AgMo3 (Pm-3n) by LDA+SOC -> theoretical energy gap 0.0 eV
Se2Si (P3221) by N12-SX -> theoretical energy gap 2.6 eV; vs experimental value: Se2Si (phase not stated): band gap 2.4 eV